{"formula": "I-covered Cu(100) at a coverage of 7.9 I atoms/nm², starting from the clean surface", "case": "surface area of 1.01 nm² per cell", "xc": "r2SCAN+rVV10", "remark": "a rebuilt layer, which a real surface needn't reach; from a provisional projection", "mean I-Cu ICOHP (added I bonded to 2 Cu) [eV]": -1.31, "mean I-Cu bond order ICOBI (added I bonded to 2 Cu)": 0.22}